First-principles data

formula  space group  system  method  remark  result
wurtzite AlN  P6_3mc, no. 186  N(Al), Δμ at the growth limit of lowest defect ΔH_f  r2SCAN with HSE06 band edges  further charges may be stable  formation energy with Fermi level in mid gap 9.41 eV
G-phase MnAl12  -  neutral V(Mn), μ_Mn at the Mn-rich limit  r²SCAN  -  formation energy 2.58 eV
lanthanum beryllium vanadium sulfide La3BeVS7  P6_3, no. 173  (11-20)-oriented surface, La-terminated, with LaS2 beneath, from the bulk band edges  r²SCAN  -  ionization potential 3.89 eV
Al6C3N2  R-3m, no. 166  Co(Al), Wyckoff position 6c at (0, 0, 0.31), growth conditions giving the defect its lowest formation energy  r2SCAN with HSE06 band edges  further charges may be stable  formation energy with Fermi level at valence band top (charge -2) 2.08 eV
type-II clathrate Ge  -  V(Ge), Wyckoff position 8a (0.12, 0.12, 0.12)  r2SCAN with HSE06 band edges  In silicon so small a cell misses the pairing of the vacancy's bonds, so +1 comes out stable, which it isn't, and in r2SCAN the levels were 0.4 eV off  unpaired electrons (charge +2) 0.00; unpaired electrons (charge +1) 1; unpaired electrons (charge 0) 0.00; unpaired electrons (charge -1) 1
bixbyite Dy2O3  -  V(Dy), Wyckoff position 8a at (0, 0, 0), chemical potentials most favourable to the defect  r2SCAN with HSE06 band edges  -  formation energy with Fermi level in mid gap 2.65 eV
α-Na3AlH6  -  (010)-oriented surface, H-terminated, with H beneath  r²SCAN  -  outer atoms move out from slab middle (H) -0.19 Å
zinc beryllium selenide Zn3BeSe4  I-42m, no. 121  Li(Zn), Wyckoff position 2a at (0, 0, 0), chemical potentials most favourable to the defect  r2SCAN with HSE06 band edges  -  formation energy with Fermi level at valence band top (charge 0) 1.08 eV; formation energy with Fermi level at valence band top (charge -1) 1.17 eV
Mg2TeSe  Cm  Te on Se's site, site 2a at 0.93 0 0.29, in the growth that favours it most  r2SCAN+rVV10 with HSE06 band edges  -  formation energy with Fermi level in mid gap -0.09 eV
RbNaS  P4/nmm  interstitial S, in the growth that favours it most  r2SCAN+rVV10 with HSE06 band edges  -  formation energy with Fermi level in mid gap 0.88 eV
BaB2Se4  Cccm, no. 66  Eu(Ba), Δμ at the growth limit of lowest defect ΔH_f  r2SCAN+rVV10 with HSE06 band edges  -  formation energy with Fermi level in mid gap 0.24 eV
magnesium beryllium tin phosphide MgBeSn2P4  I-4, no. 82  V(Sn), crystallographic site 2d, (x, y, z) = (0, 0.5, 0.75)  r2SCAN with HSE06 band edges  further charges may be stable  zero phonon line (electron capture at charge +1) 1.65 eV; relaxation energy (electron capture at charge +1) 0.32 eV; emission peak if radiative (electron capture at charge +1) 1.33 eV; emission width at 300 K (electron capture at charge +1) 0.32 eV
SrIrIn2  Cmcm  (100) surface, ending in SrIrIn2 over SrIrIn2  r²SCAN  -  tensile surface stress averaged over directions 0.8 N/m
barium lanthanum boride Ba3LaB24  P4/mmm, no. 123  (114)-oriented surface, terminated by 12 B, with Ba3La beneath  r²SCAN  -  surface energy 1.87 J/m2
hexagonal BN  -  nearest-neighbor C(N)–Mg(B) pair  r²SCAN  -  transition level above valence band (+1/0) 0.39 eV
SrAl2S4  Fddd  S vacancy, site 32h at 0.0 0.25 0.67, in the growth that favours it most  r2SCAN with HSE06 band edges  further charges may be stable  formation energy with Fermi level at valence band top (charge +2) -2.60 eV; formation energy with Fermi level at valence band top (charge +1) -0.20 eV; formation energy with Fermi level at valence band top (charge 0) 1.77 eV; formation energy with Fermi level at valence band top (charge -1) 5.97 eV; formation energy with Fermi level at valence band top (charge -2) 10.50 eV; formation energy with Fermi level at valence band top (charge -3) 16.04 eV
cesium erbium zinc selenide CsErZnSe3  Cmcm, no. 63  V(Cs)  r2SCAN+rVV10 with HSE06 band edges  further charges may be stable; 4f levels left out  transition level above valence band (0/-1) 0.17 eV; transition level below conduction band (0/-1) 2.87 eV
La0.75Y0.25NbO4  C2/c, no. 15  random substitutional alloy  HSE  -  calculated band gap with spin-orbit coupling 5.33 eV; calculated least direct gap 5.41 eV; calculated gap bowing 0.04 eV
reidite (ZrSiO4)  I4_1/a, no. 88  Zr(Si), Δμ at the growth limit of lowest defect ΔH_f  r2SCAN with HSE06 band edges  -  formation energy with Fermi level in mid gap 0.95 eV
rocksalt YAs  Fm-3m, no. 225  dilute Pd impurity  r²SCAN  it replaces As; with a chemical potential of -3.63 eV for the replaced atom  heat of solution from its element -1.17 eV
FeNi4 intermetallic  I4/m, no. 87  (121)-oriented surface, FeNi4-terminated, with FeNi4 beneath  r²SCAN  -  outer atoms move out from slab middle (Ni) -0.04 Å; outer atoms move out from slab middle (Fe) 0.00 Å
C11H18CdO10  P-1  (101) surface, ending in H (out of H3O) over H2O (out of H3O) and O, from the bulk band edges  r2SCAN+rVV10  -  ionization potential 5.53 eV
double perovskite NaBa2OsO6  -  (111)-oriented surface, terminated by a half-occupied layer of Na, with Ba beneath  r²SCAN  -  tensile surface stress averaged over directions 0.6 N/m
cubic NbN  -  (331)-oriented surface, terminated by a half-occupied layer of Nb, with N beneath  r²SCAN  -  tensile surface stress averaged over directions 0.6 N/m
V5W3O20  P1  neutral O vacancy, site 1a at 0.41 0.01 0.99, O-rich  r2SCAN+U  -  formation energy 0.99 eV
Sc5Si2Te  I4/mcm, no. 140  (101)-oriented surface, terminated by a half-occupied layer of Sc, with Sc and Si beneath  r²SCAN  -  work function 3.05 eV
Heusler Rh2MnGe  -  (100)-oriented surface, terminated by a half-occupied layer of MnGe, with 2 Rh beneath  r²SCAN  -  tensile surface stress averaged over directions 2.8 N/m
o-HfO2  Pca2_1, no. 29  nearest-neighbor Sr(Hf)–Ti(Hf) pair  HSE  the host may rearrange around Sr_Hf–Ti_Hf(+2); the host may rearrange around Sr_Hf–Ti_Hf(+1)  transition level above valence band (+2/+1) 0.51 eV; transition level below conduction band (+2/+1) 5.58 eV
zinc indium gallium oxide ZnInGaO4  R3m, no. 160  V(O), Wyckoff position 3a (0, 0, 0.36)  HSE  further charges may be stable  transition level above valence band (+2/0) 2.70 eV; transition level below conduction band (+2/0) 0.32 eV
Li3BO3  P21/c  Li vacancy, site 4e at 0.22 0.02 0.89  r2SCAN with HSE06 band edges  further charges may be stable  zero phonon line (electron capture at charge 0) 5.52 eV; relaxation energy (electron capture at charge 0) 1.40 eV; mean phonon energy (electron capture at charge 0) 95 meV; lower bound on the Huang Rhys factor (electron capture at charge 0) 14.8; classical barrier to nonradiative capture (electron capture at charge 0) 3.03 eV; emission peak if radiative (electron capture at charge 0) 4.12 eV
half-Heusler ThPtSn  -  (100)-oriented surface, Pt-terminated, with ThSn beneath, from the bulk band edges  r²SCAN  -  ionization potential 4.61 eV
HfSiO4  I41/amd  Si on Hf's site next to a vacancy of Hf  PBE0  -  transition level above valence band (0/-1) 1.63 eV; transition level above valence band (-1/-2) 1.87 eV